DFT results

We ran DFT-r2SCAN on a Sn-for-Pt substitution (Sn_Pt) in PtAl₂ in No. 225 (remark: not checked against measurements) and found that its heat of solution of tin (references: bulk Sn and bulk Pt) is 2.83 eV.

We ran r2SCAN+rVV10 on r2SCAN geometries on molybdenum interstitial in amorphous As₂Se₃ (total charge +1, E_F halfway between the band edges, sample mean over cells with the metal at each cell's lowest-energy site) (remark: not checked against measurements; a learned potential made the glass; the guest binds to a flaw of the glass in some cells) and found that its solution energy relative to bulk Mo is -0.20 eV and its dissolution energy with respect to a free Mo atom is -6.18 eV.

We ran DFT-r2SCAN on Na on Ta's site in TiTaN2 in I41/amd (an ordered alloy) (remark: not checked against measurements) and found that its heat of solution of sodium (references: bulk Na and bulk Ta) is -0.08 eV.

When Mn on Ti's site in TiSi2 in Cmcm is calculated with RPBE on r2SCAN geometries (remark: not checked against measurements), the heat of solution of manganese (references: bulk Mn and bulk Ti) is 1.88 eV.